Calculated properties

Formula & Space group & Case & Theory & Remark & Result \\
\hline
clean m-HfO$_2$(001) & - & C atom (in C5HF6O2; bonded to H and 2 C) of reacted hexafluoroacetylacetone (enol) (split into C5HF6O2 (on Hf and O) and H (on O)), surface coverage 0.95 nm⁻² & r2SCAN on r2SCAN+rVV10 geometries & the surface is metastable, as it has a lower form; other products may be lower & ground-state q$_{Bader}$(C) 0.14 e; Bader charge on core-ionised C, counting the hole's positive charge -1.16 e; adsorbate Bader electron gain in the core-hole state (overstates charge transfer) 0.24 \\
amorphous In-Ga-Zn oxide (In:Ga:Zn = 1:1:4) & - & O atom (bonded to 2 In and 2 Zn; 3.44 Å from the defect) at an O vacancy (charge 0; the missing O was bonded to 2 In and 2 Zn; nearest metals In at 1.5 Å, Zn at 1.8 Å, Zn at 2.2 Å, Ga at 3.0 Å and In at 3.1 Å) & HSE06 on r2SCAN geometries & such values missed their lab check; a learned potential made the glass & C_Q (e²qQ/h) of ¹⁷O -4.26 MHz \\
H-passivated Si$_{0.5}$Ge$_{0.5}$(100)-2×1 (one H on every dimer atom) after an uptake of 2.4 HCl/nm² & - & recoil ejection of GeH2 from the surface, GeH$_2$ launched as a whole along the outward normal, its Ge having 2 bonds to surface Si and lying 3.18 Å below the outermost atom, 1.22 nm² surface cell, T = 0 K & HSE06 on r2SCAN geometries & not checked against measurements & rigid separation energy of neutral GeH$_2$ from the surface (no atoms relaxed) 4.60 eV \\
amorphous Si$_3$N$_4$ bearing fluorine and NH in a rearranged geometry & - & one impact of a neutral 50 eV Ar atom, normal incidence, impact line 0.33 Å from a H atom 1.0 Å below the top and 0.78 Å from a N atom 1.8 Å below the top, slab at 0 K, at peak force on the projectile & RPBE on r2SCAN geometries & not checked against measurements; one trajectory, not a mean; a learned potential made the glass & E$_{pot}$ relative to the resting slab plus the isolated projectile 11.78 eV \\
non-crystalline In–Ga–Zn oxide with [In]:[Ga]:[Zn] = 3:1:2 & - & 20 O atoms (those within 4 Å of the defect) at an O vacancy holding two H (charge 0; as two H on metals; the missing O was bonded to 2 In, 1 Ga and 1 Zn; nearest metals In at 2.0 Å, In at 2.2 Å, Ga at 2.3 Å, Zn at 2.8 Å and Ga at 3.3 Å) & r2SCAN meta-GGA & not checked against measurements; a learned potential made the glass; includes a lasting rearrangement of the glass & average O 1s XPS binding-energy shift (initial-state approximation, referenced to the same atoms without the defect) 0.07 eV \\
a-SiOC (9 at.% C, H-free, Si$_{42}$C$_{10}$O$_{64}$ supercell) & - & reaction Si-C + HCl → Si-Cl + H-C of one molecule with one Si-C bond, one representative site: d(Si–C) = 1.89 Å, attacked Si neighbors 2 O + 2 C, leaving C neighbors 4 Si, ∠Si–C–Si = 82°, 112°, 120° from this bond & PBE0-D3(BJ) on r2SCAN+rVV10 geometries & the glass is a bond-switching model & calculated E$_g$(Γ) before the molecule arrives 6.84 eV; calculated E$_g$(Γ) of the cell in the reactant complex 6.84 eV; calculated gamma-point energy gap of the simulation cell at the TS geometry 5.93 eV; calculated Γ–Γ gap of the periodic cell in the product configuration 6.47 eV \\
fluorinated anatase TiO2(101), with 5.2 terminal F and 5.2 bridging F per nm² & - & recoil ejection of TiF from the surface, TiF incl. shared ligands, outward surface-normal kick, 5 Ti-O, 1 F-Ti surface bonds, Ti 2.80 Å below the top atom, 1.16 nm² cell, 0 K & r2SCAN molecular dynamics & not checked against measurements; it passes close to another atom; the threshold for a recoil of one of its atoms alone could be quite different & ejection threshold energy, Ti leaving as TiF$_3$ 24.2 eV \\
amorphous In-Ga-Zn oxide (In:Ga:Zn = 2:1:2) & - & O atom (bonded to 2 In and 1 Zn; 2.96 Å from the defect) at an O vacancy (charge 0; the missing O was bonded to 2 In, 1 Ga and 1 Zn; nearest metals Zn at 1.5 Å, Ga at 1.6 Å, In at 2.7 Å, In at 2.7 Å and Zn at 3.2 Å) & r2SCAN meta-GGA & not checked against measurements; a learned potential made the glass; with the core hole its sign may differ & ΔE$_B$(O 1s, initial state) with respect to the pristine-film O average -0.41 eV; initial-state oxygen 1s core-electron binding energy minus that of the same atom without the defect 0.27 eV \\
4H-silicon carbide & - & complex of As replacing Si and Cl replacing C, 4H polytype, charge 0, on the Si site with 4 C at 1.89 to 1.90 Å and the C site with 4 Si at 1.88 to 1.90 Å, atom: As with 3 C at 1.91 to 1.92 Å and 3 Si at 2.52 Å, part of the defect & r2SCAN ΔSCF & such values missed their lab check; less sure, as charge may have moved towards the hole & ΔE$_B$(As 3d) relative to As_Si (q = +1) -1.78 eV; final-state relaxation contribution to the As 3d BE shift (reference: As on the Si sublattice at charge +1) -0.15 eV \\
bare wurtzite ZnO(10-10) after O → 2 F substitution at 4.5 nm⁻² & - & recoil ejection of ZnF from the surface, collective outward-normal kick to ZnF including bridging ligands, 1 Zn-O, 4 Zn-F and 1 F-Zn surface bonds, Zn 0.88 Å below the highest atom, 1.34 nm² cell, 0 K & PBEsol on r2SCAN geometries & not checked against measurements & rigid separation energy of neutral ZnF from the surface (no atoms relaxed) 7.79 eV \\
lone Mg adatom on stepped Al(111) at the B step (triangular microfacet) & - & - & DFT (PBEsol) & the same calculation in r2SCAN+rVV10 missed its lab check on metal adatoms & adsorption energy of the adatom attached to the step from the lower terrace, free-atom reference (negative = bound) -1.696 eV \\
gold & Fm-3m, #225 & Sn substituting for Au at the (111) coherent twin boundary & r2SCAN (VASP) & - & Bader charge of Sn at the site nearest the fault plane 0.9 e; minimum Sn–Au separation for the site nearest the fault plane 2.941 Å; off-center displacement of Sn at the site closest to the fault plane 0.00 Å; net atomic charge of Sn from Bader analysis, far from the fault 0.9 e; minimum Sn–Au distance far from the fault plane 2.939 Å; off-center displacement of Sn far from the fault 0.00 Å \\